| crystal | space group | functional | magnetic moment [Bohr magnetons per atom] |
|---|---|---|---|
| Ga4Ni2CoCa | R-3m | r²SCAN | 0.14 |
| Zn3Fe5 | Pmm2 | r²SCAN | 1.67 |